Calculated properties

[r2SCAN+rVV10] C5H6N2OSe [P21/c]: effective mass of electrons = 3.60 m_e
[r2SCAN meta-GGA] GaAuPd2 [P4/mmm]: Im ε_inter at ħω = 0.5 eV = 37, Im ε_inter at ħω = 0.75 eV = 29, Im ε_inter at ħω = 1 eV = 36, Im ε_inter at ħω = 1.25 eV = 60, Im ε_inter at ħω = 1.5 eV = 54, Im ε_inter at ħω = 2 eV = 29
[r2SCAN meta-GGA] La2MoO4(SeO3)2 [P-1]: elastic stiffness constant C44 = 35.2 GPa, elastic stiffness constant C55 = 40.7 GPa, elastic stiffness constant C66 = 39.6 GPa, elastic stiffness constant C14 = 0.2 GPa, elastic stiffness constant C15 = -6.2 GPa, elastic stiffness constant C16 = 12.6 GPa
[r2SCAN+rVV10 shifted to the HSE06 gap] alpha-Cs3Sb2Cl9 [P-3m1]: refractive index n (λ → ∞) = 1.99, high-frequency dielectric constant = 3.98, optical constant n at 589 nm = 2.12, long-wavelength birefringence = 0.001, birefringence at a wavelength of 589 nm = 0.012, Abbe coefficient = 8.6
[r2SCAN meta-GGA] Pd5Ag2Bi [I4/mmm] (remark: metallic, and in good metals electrons carry most of the heat): B/G = 3.73, longitudinal sound velocity = 4.00 km s⁻¹, transverse speed of sound = 1.78 km s⁻¹, vm = 2.01 km s⁻¹, Debye temperature TD = 234 K, minimum lattice thermal conductivity κ_min = 0.65 W/(m·K)
[r2SCAN meta-GGA] rock salt DyS: Im ε_inter at ħω = 3 eV = 1.1, Im ε_inter at ħω = 5 eV = 2.8
[r2SCAN meta-GGA] ordered Hf0.5Ti0.5Zn2 [Pmmm]: ρλ along the worst axis = 28.4 ×10⁻¹⁶ Ω m²
[r2SCAN meta-GGA] CaLa6Mg [C2/m]: computed electronic band gap = 0.00 eV
[r2SCAN+rVV10] NH4AlI4 [I41/a]: average volume of nitrogen atoms by Bader partitioning = 16.6 Å³, average volume of hydrogen atoms by Bader partitioning = 3.4 Å³, average volume of aluminum atoms by Bader partitioning = 6.7 Å³, average volume of iodine atoms by Bader partitioning = 53.9 Å³
[r2SCAN meta-GGA] In2Ir2Mg3 [R-3m]: electron occupation of the 5d subshell per iridium atom = 8.5, occupied Ir 5d band centre relative to EF = -2.30 eV, electron occupation of the 5s subshell per indium atom = 1.4, occupied In 5s band centre relative to EF = -6.22 eV, electron occupation of the 5p subshell per indium atom = 2.6, occupied In 5p band centre relative to EF = -3.31 eV
[r2SCAN meta-GGA] Lu5Re2C7 [Cmmm]: bulk elastic modulus = 178 GPa
[r2SCAN+rVV10] RbKSiSeS2 [C2/m]: electron density-of-states effective mass = 1.0 m_e, NC (300 K) = 2.6e+19 cm^-3, ΔE to next CB = 0.89 eV, hole effective mass = 1.9 m_e, hole DOS effective mass = 1.8 m_e, effective DOS Nv (T = 300 K) = 6e+19 cm^-3
[r2SCAN+rVV10] Pd3YBa2Sb4 [P-4m2]: average volume of barium atoms by Bader partitioning = 26.8 Å³, average volume of yttrium atoms by Bader partitioning = 17.2 Å³, average volume of palladium atoms by Bader partitioning = 23.8 Å³, average volume of antimony atoms by Bader partitioning = 30.1 Å³
[r2SCAN meta-GGA] ZrScN2 [R-3m]: plasma frequency = 6.42 eV, √⟨v_F²⟩ = 8.77 ×10⁵ m/s, bulk resistivity × electron mean free path = 10.8 ×10⁻¹⁶ Ω m², minimum plasma energy ħω_p = 6.30 eV, maximum plasma energy ħω_p = 6.48 eV, ρ0λ along the best axis = 10.7 ×10⁻¹⁶ Ω m²
[r2SCAN+rVV10] Na3PuTi2Te6 [C2/m]: abs(m_spin) on Pu (SOC) = 4.71 Bohr magnetons, abs(m_spin) on Ti (SOC) = 1.01 Bohr magnetons, total spin moment (SOC included) = 6.87 μB per formula unit
[r2SCAN meta-GGA] Co2YSb2 [I4/mmm]: ρλ along the worst axis = 22.6 ×10⁻¹⁶ Ω m², degree of transport spin polarisation = 39 %
[r2SCAN meta-GGA] ScLa [P4/mmm]: plasma frequency = 4.38 eV, √⟨v_F²⟩ = 4.57 ×10⁵ m/s, bulk resistivity × electron mean free path = 12.2 ×10⁻¹⁶ Ω m², minimum plasma energy ħω_p = 4.06 eV, maximum plasma energy ħω_p = 4.52 eV, ρ0λ along the best axis = 11.2 ×10⁻¹⁶ Ω m²
[r2SCAN meta-GGA] ordered Hf0.25Zr0.5Ti0.25 [I-4m2]: μ_0M_s = 0.072 T, spin polarisation P(EF) = -9 %
[r2SCAN meta-GGA] Ru6UP4 [P-6m2]: net magnetic moment μ = 0.17 μB per atom
[r2SCAN+rVV10] LiAgHg2Br6 [R-3]: electron occupation of the 4d subshell per silver atom = 9.9, occupied Ag 4d band centre relative to the VBM = -2.01 eV, electron occupation of the 5d subshell per mercury atom = 10, occupied Hg 5d band centre relative to the VBM = -6.33 eV, electron occupation of the 4p subshell per bromine atom = 5.6, occupied Br 4p band centre relative to the VBM = -2.23 eV
[r2SCAN meta-GGA] Bi2PdNiSr [P21/m]: density of states at the Fermi level with spin-orbit coupling = 0.52 per eV per atom
[GW (G0W0@r2SCAN)] In2Te3 [Cc]: computed smallest valence-to-conduction band separation at the same k-point = 1.41 eV, quasiparticle weight at the valence band maximum = 0.75, QP renormalization factor Z_CBM = 0.78, computed SOC-corrected band gap = 1.27 eV, computed direct band gap with SOC = 1.27 eV; vs experiment: In2Te3 (F-43m): smallest direct gap = 1.14 eV (298 K); In2Te3 (sphalerite, F-43m): band gap = 1.04 eV
[r2SCAN meta-GGA] AlGa2Ca4 [R-3m]: R(450 nm) = 59 %, R(550 nm) = 60 %, R(633 nm) = 57 %, R(650 nm) = 57 %
[r2SCAN meta-GGA] NiGeAs [Pmn21]: volume-normalized absorption cross section of a small nanosphere in water (400–700 nm) = 7.8 μm²/μm³, volume-normalized absorption cross section of a small nanosphere in water (700–1350 nm) = 3.6 μm²/μm³
[r2SCAN meta-GGA] Pu2YLi3S6 [C2/m]: E_above_hull = 9 meV/atom, cohesion energy = 4.73 eV per atom, D_calc = 5.16 g/cm³, formation energy per atom including spin-orbit coupling = -1.967 eV per atom
[r2SCAN+rVV10 shifted to the HSE06 gap] RuAg2TlCl6 [R-3]: refractive index n (λ → ∞) = 2.07, high-frequency dielectric constant = 4.28, optical constant n at 589 nm = 2.03, long-wavelength birefringence = 0.083, birefringence at a wavelength of 589 nm = 0.407, threshold energy for direct absorption of 1 per micrometer = 1.93 eV
[r2SCAN+SOC] ZrRbCs2OF5 [I4mm]: spin splitting of the valence band = 9 meV, SOC-induced conduction-band spin splitting = 0.00 meV
[r2SCAN shifted to the HSE06 gap] ordered In0.75Ga1.25O3 [Ia-3d]: threshold energy for direct absorption of 10 per micrometer = 4.36 eV, direct-transition absorption coefficient α(589 nm) = 0.00 per μm, ideal solar cell efficiency η (thickness L = 0.5 μm, direct absorption) = 0.4 %
[r2SCAN meta-GGA] BaSrLaNbO6 [P222]: La-site Vzz = 1.14 ×10²¹ V/m², EFG asymmetry (La) = 0.81, La quadrupolar coupling magnitude = 5.69 MHz, highest zero-field quadrupole resonance frequency of the La nuclei = 1.13 MHz, Nb-site Vzz = -0.69 ×10²¹ V/m², EFG asymmetry (Nb) = 0.74
[r2SCAN+rVV10] C19H15N3O2 [P-1]: E_f = -0.08 eV per atom
[r2SCAN meta-GGA] Zn5Mg12Ca [Immm]: average volume of calcium atoms by Bader partitioning = 16.4 Å³, average volume of magnesium atoms by Bader partitioning = 14.0 Å³, average volume of zinc atoms by Bader partitioning = 38.8 Å³
[r2SCAN meta-GGA] ZnSr3 [Pnma]: net magnetic moment μ = 0.04 μB per atom